crystal & symmetry & theory & result \\
\hline
GeMnS₃ & P-1 & r2SCAN+rVV10 & volume per atom 21.5 A^3/atom \\
SnV₃ (210) & Pm-3n & r2SCAN & surface energy 1.98 J/m² \\
HfTa₂W₄ & P6₃/mmc & r2SCAN & volume per atom 17.9 A^3/atom \\
CuFeNiO₅Sn & Pmn2₁ & r2SCAN+U & modulus of rigidity (G) 52 GPa; elastic modulus (E) 141 GPa \\
CrTeI & P3m1 & r2SCAN+rVV10 & volume per atom 29.5 A^3/atom \\
CoN₆Ta₂Zr₂ & Pmmn & r2SCAN & net magnetic moment μ 0.00 μB/atom \\
Cr₂O₈P₂Zn & C2/c & r2SCAN+U & volume per atom 12.2 A^3/atom \\
Ti3FeC4 & Cmmm & r2SCAN & modulus of rigidity (G) 191 GPa; elastic modulus (E) 462 GPa \\